Simulation summary

At the r2SCAN+rVV10 level, a Si dangling bond with mixed back-bonding (two C, one N) near nitrided-SiO2-covered 4H-SiC(11-20) (0.6 Å into the 4H-SiC from interface 1, total charge 0, reaction: Si• + H2O → Si-OH + H) (remark: one path at one site in one model; the bonds that change differ from those named; not checked against measurements) shows an energy of the transition state relative to the neutral dangling bond alone and H2O in the gas of 0.36 eV and an energy of the final state relative to the neutral dangling bond alone and H2O in the gas of -0.51 eV.